Q: What does r2SCAN+D3(BJ)-ATM give for Ta3ZrO6 in R-3?
A: The directionally averaged hole effective mass (harmonic mean) is 2.508 m0.